DFT results

According to r2SCAN, an O atom (bonded to 4 In; 3.60 Å from the defect) at an O vacancy holding one H (charge -1; as H on metal; the missing O was bonded to 4 In; nearest metals In at 1.9 Å, In at 1.9 Å, In at 2.2 Å, In at 2.7 Å and In at 3.9 Å) in a-InGaZnO (In:Ga:Zn = 4:1:1) (remark: not checked against measurements; a learned potential made the glass; it may ionize in a larger cell; metals trap two of the electrons, and in HSE06 such forms are almost never as stable as charge +1; without the cell's charged background, about 0.2 eV higher per unit of positive charge; with the core hole its sign may differ) has an initial-state O 1s core-level shift (CLS) from the mean O binding energy in the defect-free film of -0.39 eV and an initial-state contribution to the O 1s binding energy shift, referenced to the same atom with no defect present of -0.26 eV.

At the r2SCAN level, an O atom (bonded to 3 Ga; 2.76 Å from the defect) (the lower in shift of 2 such) at an O vacancy holding one H (charge -1; as H on metal; the missing O was bonded to 3 Ga; nearest metals Ga at 1.6 Å, Ga at 2.1 Å, Ga at 2.2 Å, Zn at 3.2 Å and Ga at 3.6 Å) in amorphous gallium-zinc oxide (5:1 Ga:Zn) (remark: not checked against measurements; a learned potential made the glass; metals trap two of the electrons; without the cell's charged background, about 0.2 eV higher per unit of positive charge; with the core hole its sign may differ) shows an initial-state O 1s core-level shift (CLS) from the mean O binding energy in the defect-free film of 0.23 eV and an initial-state contribution to the O 1s binding energy shift, referenced to the same atom with no defect present of -0.17 eV.

At the r2SCAN level, an O atom (bonded to 1 Ga and 2 Zn; 2.89 Å from the defect) at an O vacancy (charge 0; the missing O was bonded to 1 In and 2 Ga; nearest metals Ga at 1.5 Å, Ga at 1.8 Å, In at 2.9 Å, In at 2.9 Å and Zn at 3.2 Å) in a-InGaZnO (In:Ga:Zn = 1:2:1) (remark: not checked against measurements; a learned potential made the glass; with the core hole its sign may differ) shows an initial-state O 1s core-level shift (CLS) from the mean O binding energy in the defect-free film of -0.23 eV and an initial-state contribution to the O 1s binding energy shift, referenced to the same atom with no defect present of 0.01 eV.

According to r2SCAN, an O atom (bonded to 2 In and 1 Ga; 3.00 Å from the defect) at an O vacancy with one H 3.0 Å away (charge +1; as H on metal; the missing O was bonded to 2 In and 2 Ga; the metals nearest to the vacant site are In at 2.2 Å, Ga at 2.4 Å, Ga at 2.4 Å, In at 2.8 Å and Ga at 3.4 Å) in amorphous indium-gallium oxide (1:1 In:Ga) (remark: not checked against measurements; a learned potential made the glass; without the cell's charged background, about 0.2 eV higher per unit of positive charge; with the core hole its sign may differ) has an initial-state O 1s core-level shift (CLS) from the mean O binding energy in the defect-free film of -0.27 eV and an initial-state contribution to the O 1s binding energy shift, referenced to the same atom with no defect present of 0.18 eV.

According to r2SCAN, an O atom (bonded to 3 In and 1 Zn; 3.82 Å from the defect) at an O vacancy (charge 0; the missing O was bonded to 1 In and 2 Ga; nearest metals Ga at 1.1 Å, Ga at 1.7 Å, In at 2.6 Å, In at 3.0 Å and Zn at 3.3 Å) in a-InGaZnO (In:Ga:Zn = 2:1:1) (remark: not checked against measurements; a learned potential made the glass; with the core hole its sign may differ) has an initial-state O 1s core-level shift (CLS) from the mean O binding energy in the defect-free film of 0.00 eV and an initial-state contribution to the O 1s binding energy shift, referenced to the same atom with no defect present of 0.01 eV.

According to r2SCAN, an O atom (bonded to 3 In and 1 Zn; 2.74 Å from the defect) at an O vacancy holding one H (charge -1; as H on metal; the missing O was bonded to 1 In, 1 Ga and 1 Zn; nearest metals Zn at 1.5 Å, In at 2.1 Å, Ga at 2.5 Å, Zn at 3.3 Å and Zn at 3.4 Å) in a-InGaZnO (In:Ga:Zn = 5:1:3) (remark: not checked against measurements; a learned potential made the glass; it may ionize in a larger cell; metals trap two of the electrons, and in HSE06 such forms are almost never as stable as charge +1; without the cell's charged background, about 0.2 eV higher per unit of positive charge; with the core hole its sign may differ) has an initial-state O 1s core-level shift (CLS) from the mean O binding energy in the defect-free film of 0.05 eV and an initial-state contribution to the O 1s binding energy shift, referenced to the same atom with no defect present of 0.03 eV.

According to r2SCAN, an O atom (bonded to 3 In; 2.91 Å from the defect) at interstitial H (charge -1; as H on metal; nearest metals In at 1.9 Å, In at 2.0 Å, Ga at 2.7 Å, In at 3.2 Å and In at 3.2 Å) in amorphous indium-gallium oxide (3:1 In:Ga) (remark: not checked against measurements; a learned potential made the glass; usually not the lowest form at this charge; includes a lasting rearrangement of the glass; without the cell's charged background, about 0.2 eV higher per unit of positive charge; with the core hole its sign may differ) has an initial-state O 1s core-level shift (CLS) from the mean O binding energy in the defect-free film of -0.40 eV and an initial-state contribution to the O 1s binding energy shift, referenced to the same atom with no defect present of -0.03 eV.

At the r2SCAN level, an O atom (bonded to 3 Ga; to 2 Ga and 1 Zn without the defect; 1.93 Å from the defect) at an O vacancy (charge 0; the missing O was bonded to 3 Ga; nearest metals Ga at 1.5 Å, Ga at 1.9 Å, Ga at 2.2 Å, Ga at 3.1 Å and Zn at 3.4 Å) in amorphous gallium-zinc oxide (2:1 Ga:Zn) (remark: not checked against measurements; a learned potential made the glass; includes a lasting rearrangement of the glass; with the core hole its sign may differ) shows an initial-state O 1s core-level shift (CLS) from the mean O binding energy in the defect-free film of 0.13 eV and an initial-state contribution to the O 1s binding energy shift, referenced to the same atom with no defect present of -0.32 eV.

At the r2SCAN level, an O atom (bonded to 1 Ga and 2 Zn; 3.57 Å from the defect) at an O vacancy holding one H (charge +1; as H on metal; the missing O was bonded to 1 Ga and 3 Zn; nearest metals Zn at 1.9 Å, Zn at 1.9 Å, Ga at 2.0 Å, Zn at 2.4 Å and Zn at 3.7 Å) in amorphous Ga-Zn oxide (Ga:Zn = 1:1) (remark: not checked against measurements; a learned potential made the glass; without the cell's charged background, about 0.2 eV higher per unit of positive charge; with the core hole its sign may differ) shows an initial-state O 1s core-level shift (CLS) from the mean O binding energy in the defect-free film of -0.06 eV and an initial-state contribution to the O 1s binding energy shift, referenced to the same atom with no defect present of 0.03 eV.

According to r2SCAN, an O atom (bonded to 1 In and 2 Zn; 2.87 Å from the defect) at an O vacancy holding one H (charge +1; as H on metal; the missing O was bonded to 4 Zn; nearest metals Zn at 1.8 Å, Zn at 2.1 Å, Zn at 2.7 Å, Zn at 2.8 Å and Ga at 3.5 Å) in amorphous In-Ga-Zn oxide (In:Ga:Zn = 1:3:6) (remark: not checked against measurements; a learned potential made the glass; without the cell's charged background, about 0.2 eV higher per unit of positive charge; with the core hole its sign may differ) has an initial-state O 1s core-level shift (CLS) from the mean O binding energy in the defect-free film of -0.57 eV and an initial-state contribution to the O 1s binding energy shift, referenced to the same atom with no defect present of 0.09 eV.

At the r2SCAN level, an O atom (neighbours Zn at 1.98 Å (which has 4 O), In at 2.12 Å (5 O), In at 2.21 Å (4 O); 3.75 Å from the defect) at an O vacancy holding one H (charge -1; as H on metal; the missing O was bonded to 3 In and 1 Zn; nearest metals In at 2.2 Å, In at 2.2 Å, Zn at 2.3 Å, In at 2.3 Å and In at 3.1 Å) in amorphous indium-zinc oxide (1:2 In:Zn) (remark: not checked against measurements; a learned potential made the glass; it may ionize in a larger cell; metals trap two of the electrons, and in HSE06 such forms are almost never as stable as charge +1; without the cell's charged background, about 0.2 eV higher per unit of positive charge; with the core hole its sign may differ) shows an initial-state O 1s core-level shift (CLS) from the mean O binding energy in the defect-free film of -0.40 eV and an initial-state contribution to the O 1s binding energy shift, referenced to the same atom with no defect present of -0.42 eV.

According to r2SCAN, an O atom (bonded to 1 In, 2 Ga and 1 Zn; 2.77 Å from the defect) at interstitial H (charge -1; as H on metal; nearest metals Ga at 1.6 Å, Ga at 1.8 Å, Zn at 2.8 Å, Ga at 3.1 Å and In at 3.2 Å) in amorphous In-Ga-Zn oxide (In:Ga:Zn = 1:4:1) (remark: not checked against measurements; a learned potential made the glass; usually not the lowest form at this charge; without the cell's charged background, about 0.2 eV higher per unit of positive charge; with the core hole its sign may differ) has an initial-state O 1s core-level shift (CLS) from the mean O binding energy in the defect-free film of 0.23 eV and an initial-state contribution to the O 1s binding energy shift, referenced to the same atom with no defect present of 0.26 eV.

At the r2SCAN level, an O atom (bonded to 3 In; 2.77 Å from the defect) at an O vacancy holding two H (charge 0; as two H on metals; the missing O was bonded to 2 In and 2 Zn; nearest metals Zn at 2.1 Å, In at 2.3 Å, In at 2.5 Å, In at 3.0 Å and Zn at 3.3 Å) in amorphous indium-zinc oxide (2:1 In:Zn) (remark: not checked against measurements; a learned potential made the glass; includes a lasting rearrangement of the glass; with the core hole its sign may differ) shows an initial-state O 1s core-level shift (CLS) from the mean O binding energy in the defect-free film of -0.27 eV and an initial-state contribution to the O 1s binding energy shift, referenced to the same atom with no defect present of -0.04 eV.

At the r2SCAN level, an O atom (bonded to 3 In and 1 Ga; 3.26 Å from the defect) at an O vacancy with one H 2.2 Å away (charge -1; as H on metal; the missing O was bonded to 2 In and 1 Zn; the metals nearest to the vacant site are In at 1.6 Å, Zn at 1.7 Å, In at 2.4 Å, Ga at 3.3 Å and In at 3.5 Å) in a-InGaZnO (In:Ga:Zn = 3:1:1) (remark: not checked against measurements; a learned potential made the glass; it may ionize in a larger cell; metals trap two of the electrons, and in HSE06 such forms are almost never as stable as charge +1; without the cell's charged background, about 0.2 eV higher per unit of positive charge; with the core hole its sign may differ) shows an initial-state O 1s core-level shift (CLS) from the mean O binding energy in the defect-free film of 0.21 eV and an initial-state contribution to the O 1s binding energy shift, referenced to the same atom with no defect present of -0.05 eV.

At the r2SCAN level, an O atom (bonded to 1 In, 1 Ga and 2 Zn; 3.32 Å from the defect) at an O vacancy holding one H (charge -1; as H on metal; the missing O was bonded to 2 In and 2 Zn; nearest metals In at 2.0 Å, Zn at 2.0 Å, In at 2.1 Å, Zn at 2.3 Å and Ga at 3.4 Å) in a-InGaZnO (In:Ga:Zn = 2:1:2) (remark: not checked against measurements; a learned potential made the glass; it may ionize in a larger cell; metals trap two of the electrons, and in HSE06 such forms are almost never as stable as charge +1; without the cell's charged background, about 0.2 eV higher per unit of positive charge; with the core hole its sign may differ) shows an initial-state O 1s core-level shift (CLS) from the mean O binding energy in the defect-free film of 0.20 eV and an initial-state contribution to the O 1s binding energy shift, referenced to the same atom with no defect present of 0.06 eV.

At the r2SCAN level, an O atom (bonded to 1 Ga and 3 Zn; 3.16 Å from the defect) at an O vacancy holding two H (charge 0; as two H on metals; the missing O was bonded to 4 Zn; nearest metals Zn at 1.6 Å, Zn at 1.8 Å, Zn at 2.3 Å, Zn at 2.6 Å and Zn at 3.4 Å) in amorphous Ga-Zn oxide (Ga:Zn = 1:2) (remark: not checked against measurements; a learned potential made the glass; with the core hole its sign may differ) shows an initial-state O 1s core-level shift (CLS) from the mean O binding energy in the defect-free film of 0.24 eV and an initial-state contribution to the O 1s binding energy shift, referenced to the same atom with no defect present of -0.20 eV.